Calculated properties

We ran HSE06+D3 on TeBr3 in #8 (under 1 GPa) and found that its minimum optical phonon frequency ω_min at the Γ point (imaginary modes negative) is 30.79 1/cm.